antipolar orthorhombic (Pbca) ZrO2 with Lu on 6.25% of the cation sites and compensating vacancies on 1.56% of the O sites, clamped to the polar phase's (001) plane at -2% biaxial strain, in its own lowest orientation, one quasi-random Zr30Lu2O63 cell by PBEsol (remark: not checked against measurements) => pseudocubic short-axis length 4.960 Å, middle pseudocubic lattice parameter 5.155 Å, max(apc, bpc, cpc) 5.265 Å
Y-doped monoclinic ZrO2 (P21/c) with Y on 12.5% of cation sites and charge-compensating vacancies on 3.12% of O sites, εxx = εyy = 0% referred to the polar phase's (001) plane, this phase's own lowest-energy orientation, one SQS realization, Zr28Y4O62 by LDA (remark: not checked against measurements) => pseudocubic short-axis length 5.056 Å, middle pseudocubic lattice parameter 5.220 Å, max(apc, bpc, cpc) 5.275 Å
antipolar orthorhombic (Pbca) HfO2 with La on 6.25% of the cation sites, compensating vacancies on 1.56% of the O sites and uncompensated vacancies on 1.56% of the O sites, stress-free, one quasi-random Hf30La2O62 cell by LDA (remark: not checked against measurements) => pseudocubic short-axis length 4.969 Å, middle pseudocubic lattice parameter 5.037 Å, max(apc, bpc, cpc) 5.200 Å
monoclinic HfO2 (P21/c) alloyed with La and P at 6.25% and 6.25% of the metal sites, respectively, fully relaxed Hf28La2P2O64 supercell, one special quasi-random structure by r2SCAN (remark: not checked against measurements) => pseudocubic short-axis length 5.171 Å, middle pseudocubic lattice parameter 5.189 Å, max(apc, bpc, cpc) 5.381 Å
antipolar orthorhombic (Pbca) HfO2 with S on 6.25% of the anion sites, Hf32O60S4 cell at its equilibrium lattice parameters by r2SCAN (remark: not checked against measurements) => pseudocubic short-axis length 5.056 Å, middle pseudocubic lattice parameter 5.119 Å, max(apc, bpc, cpc) 5.309 Å
Eu-doped monoclinic HfO2 (P21/c) with Eu on 18.8% of cation sites and charge-compensating vacancies on 4.69% of O sites, fully relaxed Hf26Eu6O61 supercell, one special quasi-random structure by r2SCAN+rVV10 (remark: not checked against measurements) => pseudocubic short-axis length 5.191 Å, middle pseudocubic lattice parameter 5.212 Å, max(apc, bpc, cpc) 5.328 Å
nonpolar orthorhombic Pbcn polymorph of HfO2 at cation fractions of 6.25% Sc and 6.25% V, fully relaxed Hf28Sc2V2O64 supercell, one special quasi-random structure by r2SCAN (remark: not checked against measurements) => pseudocubic short-axis length 4.877 Å, middle pseudocubic lattice parameter 5.188 Å, max(apc, bpc, cpc) 5.725 Å
antipolar orthorhombic HfO2 (space group Pbca) in which lanthanum and yttrium substitute for 3.12% and 3.12% of the cations, respectively, and 1.56% of the oxygen sites are left empty to compensate, fully relaxed Hf30LaYO63 supercell, one special quasi-random structure by r2SCAN (remark: not checked against measurements) => pseudocubic short-axis length 5.024 Å, middle pseudocubic lattice parameter 5.097 Å, max(apc, bpc, cpc) 5.252 Å
monoclinic (P21/c) Hf0.5Zr0.5O2 with Sr on 3.12% of the cation sites and W on 3.12% of the cation sites, stress-free, one quasi-random Hf15Zr15SrWO64 cell by r2SCAN (remark: not checked against measurements) => pseudocubic short-axis length 5.148 Å, middle pseudocubic lattice parameter 5.215 Å, max(apc, bpc, cpc) 5.314 Å
antipolar o-ZrO2 (Pbca), polar-phase (011) in-plane lattice, ε∥ = +1%, this phase in its lowest-energy epitaxial orientation by r2SCAN+rVV10 (remark: not checked against measurements) => pseudocubic short-axis length 5.033 Å, middle pseudocubic lattice parameter 5.094 Å, max(apc, bpc, cpc) 5.323 Å
tetragonal (P42/nmc) Hf0.5Zr0.5O2 with Sc on 6.25% of the cation sites and H on 3.12% of the anion sites, stress-free, one quasi-random Hf15Zr15Sc2O62H2 cell by LDA (remark: not checked against measurements) => pseudocubic short-axis length 5.010 Å, middle pseudocubic lattice parameter 5.011 Å, max(apc, bpc, cpc) 5.093 Å
O-deficient orthorhombic Pca2_1 ZrO2 with uncompensated vacancies on 1.56% of the O sites, epitaxially matched to polar-phase (001) at 0% in-plane biaxial strain, oriented to minimize its own energy, Zr32O63 cell by r2SCAN (remark: not checked against measurements) => pseudocubic short-axis length 5.073 Å, middle pseudocubic lattice parameter 5.089 Å, max(apc, bpc, cpc) 5.284 Å
O-deficient orthorhombic Pca2_1 HfO2 with uncompensated vacancies on 3.12% of the O sites, epitaxially matched to polar-phase (111) at +2% in-plane biaxial strain, oriented to minimize its own energy, Hf32O62 cell by r2SCAN (remark: not checked against measurements) => pseudocubic short-axis length 5.072 Å, middle pseudocubic lattice parameter 5.074 Å, max(apc, bpc, cpc) 5.293 Å
antipolar orthorhombic Hf0.5Zr0.5O2 (Pbca) with 3.12% N substitution on the anion sublattice and 1.56% compensating vacancies on the O sublattice, εxx = εyy = -2% referred to the polar phase's (001) plane, this phase's own lowest-energy orientation, one SQS realization, Hf16Zr16O61N2 by LDA (remark: not checked against measurements) => pseudocubic short-axis length 4.899 Å, middle pseudocubic lattice parameter 5.090 Å, max(apc, bpc, cpc) 5.204 Å
magnesium-doped Hf0.5Zr0.5O2 in the polar Pca2_1 phase, Mg on 6.25% of cation sites with compensating V_O on 3.12% of O sites, εxx = εyy = -2% referred to the polar phase's (111) plane, this phase's own lowest-energy orientation, one SQS realization, Hf15Zr15Mg2O62 by LDA (remark: not checked against measurements) => pseudocubic short-axis length 4.978 Å, middle pseudocubic lattice parameter 4.991 Å, max(apc, bpc, cpc) 5.136 Å
tetragonal (P42/nmc) Hf0.5Zr0.5O2 with La on 12.5% of the cation sites and F on 6.25% of the anion sites, stress-free, one quasi-random Hf14Zr14La4O60F4 cell by HSE06 (remark: not checked against measurements; the tetragonal cell is distorted, and is tetragonal only on average) => pseudocubic short-axis length 5.203 Å, middle pseudocubic lattice parameter 5.213 Å, max(apc, bpc, cpc) 5.236 Å
monoclinic Hf0.5Zr0.5O2 (P21/c) alloyed with Sc and P at 9.38% and 9.38% of the metal sites, respectively, fully relaxed Hf13Zr13Sc3P3O64 supercell, one special quasi-random structure by HSE06 (remark: not checked against measurements) => pseudocubic short-axis length 5.131 Å, middle pseudocubic lattice parameter 5.219 Å, max(apc, bpc, cpc) 5.377 Å
antipolar orthorhombic Pbca ZrO2 with a lanthanum cation fraction of 6.25% and a compensating oxygen-vacancy concentration of 1.56% of O sites, εxx = εyy = +3% referred to the polar phase's (001) plane, this phase's own lowest-energy orientation, one SQS realization, Zr30La2O63 by LDA (remark: not checked against measurements) => pseudocubic short-axis length 4.889 Å, middle pseudocubic lattice parameter 5.193 Å, max(apc, bpc, cpc) 5.396 Å
ZrO2 in the tetragonal P42/nmc phase with 3.12% barium and 3.12% tungsten substitution on the cation sublattice, fully relaxed Zr30BaWO64 supercell, one special quasi-random structure by PBEsol (remark: not checked against measurements) => pseudocubic short-axis length 5.094 Å, middle pseudocubic lattice parameter 5.104 Å, max(apc, bpc, cpc) 5.234 Å
monoclinic Hf0.5Zr0.5O2 (P21/c) alloyed with Sr and Ta at 6.25% and 12.5% of the metal sites, respectively, fully relaxed Hf13Zr13Ta4Sr2O64 supercell, one special quasi-random structure by r2SCAN+rVV10 (remark: not checked against measurements) => pseudocubic short-axis length 5.128 Å, middle pseudocubic lattice parameter 5.217 Å, max(apc, bpc, cpc) 5.278 Å
antipolar orthorhombic Pbca HfO2 with a calcium cation fraction of 6.25% and a compensating oxygen-vacancy concentration of 3.12% of O sites, εxx = εyy = 0% referred to the polar phase's (111) plane, this phase's own lowest-energy orientation, one SQS realization, Hf30Ca2O62 by r2SCAN (remark: not checked against measurements) => pseudocubic short-axis length 5.015 Å, middle pseudocubic lattice parameter 5.104 Å, max(apc, bpc, cpc) 5.253 Å
neodymium-doped HfO2 in the polar Pca2_1 phase, Nd on 6.25% of cation sites with compensating V_O on 1.56% of O sites, εxx = εyy = -2% referred to the polar phase's (111) plane, this phase's own lowest-energy orientation, one SQS realization, Hf30Nd2O63 by r2SCAN+rVV10 (remark: not checked against measurements) => pseudocubic short-axis length 5.026 Å, middle pseudocubic lattice parameter 5.061 Å, max(apc, bpc, cpc) 5.212 Å
P21/c Hf0.5Zr0.5O2 co-doped with 3.12% Y on the cation sublattice and 1.56% F on the anion sublattice, fully relaxed Zr16Hf15YO63F supercell, one special quasi-random structure by r2SCAN (remark: not checked against measurements) => pseudocubic short-axis length 5.147 Å, middle pseudocubic lattice parameter 5.209 Å, max(apc, bpc, cpc) 5.323 Å
O-deficient, C-doped tetragonal ZrO2 (P42/nmc) with 3.12% C on anion sites and 3.12% compensating vacancies on O sites, Zr32C2O60 cell at its equilibrium lattice parameters by r2SCAN+rVV10 (remark: not checked against measurements) => pseudocubic short-axis length 5.095 Å, middle pseudocubic lattice parameter 5.102 Å, max(apc, bpc, cpc) 5.157 Å
O-deficient, N-doped monoclinic HfO2 (P21/c), 3.12% of anion sites holding N and 1.56% of O sites empty for charge neutrality, epitaxially matched to polar-phase (001) at 0% in-plane biaxial strain, oriented to minimize its own energy, Hf32O61N2 cell by r2SCAN (remark: not checked against measurements) => pseudocubic short-axis length 5.032 Å, middle pseudocubic lattice parameter 5.242 Å, max(apc, bpc, cpc) 5.288 Å
tetragonal (P42/nmc) Hf0.75Zr0.25O2 with Mg on 3.12% of the cation sites and compensating vacancies on 1.56% of the O sites, stress-free, one quasi-random Hf23Zr8MgO63 cell by r2SCAN+rVV10 (remark: not checked against measurements) => pseudocubic short-axis length 5.056 Å, middle pseudocubic lattice parameter 5.056 Å, max(apc, bpc, cpc) 5.165 Å
Sc-doped monoclinic Hf0.75Zr0.25O2 (P21/c) with Sc on 12.5% of cation sites and charge-compensating vacancies on 3.12% of O sites, fully relaxed Hf21Zr7Sc4O62 supercell, one special quasi-random structure by PBEsol (remark: not checked against measurements) => pseudocubic short-axis length 5.123 Å, middle pseudocubic lattice parameter 5.164 Å, max(apc, bpc, cpc) 5.275 Å
polar orthorhombic (Pca21) HfO2 with Al on 6.25% of the cation sites and Ta on 6.25% of the cation sites, εxx = εyy = +2% referred to the polar phase's (001) plane, this phase's own lowest-energy orientation, one SQS realization, Hf28Al2Ta2O64 by LDA (remark: not checked against measurements) => pseudocubic short-axis length 4.885 Å, middle pseudocubic lattice parameter 5.040 Å, max(apc, bpc, cpc) 5.282 Å
monoclinic Hf0.5Zr0.5O2 (P21/c) alloyed with Sc and P at 6.25% and 6.25% of the metal sites, respectively, fully relaxed Hf14Zr14Sc2P2O64 supercell, one special quasi-random structure by HSE06 (remark: not checked against measurements) => pseudocubic short-axis length 5.127 Å, middle pseudocubic lattice parameter 5.181 Å, max(apc, bpc, cpc) 5.350 Å
non-polar orthorhombic (Pbcn) Hf0.5Zr0.5O2 with S on 1.56% of the anion sites, stress-free, one quasi-random Hf16Zr16O63S cell by r2SCAN (remark: not checked against measurements) => pseudocubic short-axis length 4.971 Å, middle pseudocubic lattice parameter 5.237 Å, max(apc, bpc, cpc) 5.734 Å
antipolar Pbca phase of HfO2 with Al and P substituted on 9.38% and 9.38% of the cation sites, respectively, fully relaxed Hf26Al3P3O64 supercell, one special quasi-random structure by PBEsol (remark: not checked against measurements) => pseudocubic short-axis length 4.936 Å, middle pseudocubic lattice parameter 5.098 Å, max(apc, bpc, cpc) 5.185 Å
6.25 cat.% Gd + 3.12 cat.% Ti co-doped tetragonal Hf0.5Zr0.5O2 (P42/nmc) with compensating O vacancies on 1.56% of O sites, fully relaxed Zr15Hf14Gd2TiO63 supercell, one special quasi-random structure by HSE06 (remark: not checked against measurements) => pseudocubic short-axis length 5.091 Å, middle pseudocubic lattice parameter 5.092 Å, max(apc, bpc, cpc) 5.173 Å